DFT results

[MS0] CoNiCu9Al (space group No. 156): electronic density of states near the Fermi level (within about 0.4 eV) = 0.381 states/eV per atom, spin polarization P close to the Fermi level = -4.55 %, largest local spin magnetic moment μ_spin = 1.854 μ_B